Calculated properties

Cs2GaVBr6 (Fm-3m) was studied in r2SCAN+U+rVV10, where its formation energy equals -1.39 eV per atom.
Cu$_7$Pt$_4$ (P$\bar{1}$) was studied in r2SCAN, where its formation energy equals -0.13 eV per atom.
CoPt$_2$Ti$_3$ (P4/mmm) was studied in r2SCAN, where its formation energy equals -0.75 eV per atom.
Within r2SCAN, RhTi$_2$W$_2$ (I4/mmm) is found to have a formation energy of -0.44 eV per atom.